Calculated properties

Formula, Symmetry, Method, Thermal expansion coefficient along the a axis at 300 K [10⁻⁶/K], αb (300 K) [10⁻⁶/K], Axial thermal expansivity αc at 300 K [10⁻⁶/K]
9R-barium manganite, No. 166, r2SCAN+U, 12.1, 12.1, 8.7
GaTi₂C MAX phase, -, r²SCAN, 7.4, 7.4, 7.7
orthorhombic zinc germanium nitride, -, r²SCAN, 4.2, 6.0, 4.1
marcasite-type RuAs2, Pnnm, r²SCAN, 7.2, 6.8, 5.8